Calculated properties

- Cr-Ru-Rh compound CrRu2Rh6 [C2/m]: HSEsol calculated band gap 0.00 eV
- GeSe2 [Pbcn]: vdW-DF-cx calculated band gap 0.00 eV; vs observed: GeSe2 (amorphous): optical gap 2.25 eV
- Mg-Hf-Pt-Zn compound MgHfPtZn [P4_2/mmc], +1.2% biaxial strain in the (001) plane: r2SCAN calculated band gap 0.00 eV
- CuIrI6 (copper iridium iodide) [C2/m]: rev-vdW-DF2 calculated band gap 0.00 eV
- SrMgPd2Si2 (strontium magnesium palladium silicide) [P-3m1]: HSE06 calculated band gap 0.00 eV
- Ti2NiSi2 (titanium nickel silicide) [P4/mbm]: HSE12+SOC calculated band gap 0.00 eV
- AgNi2VS4 (silver nickel vanadium sulfide) [P-42m]: HSE06 (remark: doubtful) calculated band gap 1.15 eV
- IrIn6O12 [R-3], +1% uniaxial strain along [0001]: r2SCAN calculated band gap 0.00 eV
- ordered Cd0.75Hg0.25S [R3m], +3% biaxial strain in the (11-20) plane: LDA (remark: doubtful: the gap is so narrow that the bands may be crossed or inverted) calculated band gap 0.07 eV
- ZnCuMo2O8 (zinc copper molybdenum oxide) [P-1], at 8 GPa: HSE06 calculated band gap 2.72 eV
- MgZrTe2 (magnesium zirconium telluride) [P6_3/mmc]: GW (G0W0 from r²SCAN) calculated band gap 0.49 eV
- Sn4SSe2Te [P4/mmm], on the lattice of Ge4SSe2Te: HISS calculated band gap 0.00 eV
- Pt-Co-Cu-Al compound Pt3CoCu6Al2 [Cm]: optPBE-vdW calculated band gap 0.00 eV
- C7H10N2O2 [P-1], at 6 GPa: DD-r²SCANH calculated band gap 7.28 eV
- In4PAsBiSb [Pm]: EV93 calculated band gap 0.00 eV
- InGa3Al4P8 (indium gallium aluminum phosphide) [R3m]: r2SCAN calculated band gap 1.49 eV